Formula & Symmetry & System & Functional & Result \\
\hline
sulvanite-type Cu$_{3}$VTe$_{4}$ & - & temperature: 600, bands: hse06, carriers: electrons, doping: 19 & AMSET without the carriers' screening of phonons (r²SCAN's bands fitted to HSE06's, with spin-orbit coupling) & AMSET electron drift mobility at T = 600 K 30 cm²/(V s); μ$_{e}$ (AMSET, 600 K, second-best axis) 30 cm²/(V s); relative contribution of polar optical phonons to electron scattering in the pure crystal at 600 K 90 %; electron POP scattering rate at 600 K (undoped crystal) 41.1 per ps; μ$_{n}$ from AMSET at 600 K and 10¹⁹ electrons/cm³ 20 cm²/(V s); electrical conductivity at an electron concentration of 10¹⁹ cm⁻³ and 600 K (AMSET) 32 S/cm \\
strontium calcium lead oxide Sr$_{3}$Ca$_{3}$Pb$_{2}$O$_{8}$ & R3m & - & DFT-HSE06 & computed minimum vertical gap between the valence and conduction bands 2.43 eV; computed E$_{g}$^SOC 1.43 eV \\